Simulation summary

CuNa3K2Sb2 (R3m) was studied in PBE+D3(BJ), where its energy of mixing from K5CuSb2 and Na5CuSb2 in the R-3m structure equals -17.26 meV/atom.